Calculated properties

HSE06@PBE run on smithsonite (ZnCO3) [#167], -3% (10-10) biaxial strain finished: computed smallest direct gap = 6.764 eV
HSE03 run on Al1 B7 N8 [#25] finished: computed smallest direct gap = 3.942 eV
r²SCAN+rVV10 run on Pt1 Se8 Sn3 [#164], +1.6% (0001) biaxial strain (remark: doubtful: the gap is so narrow that the bands may be crossed or inverted) finished: computed smallest direct gap = 0.990 eV
HSE06 run on In3AlSb4 [P3m1] finished: computed smallest direct gap = 0.592 eV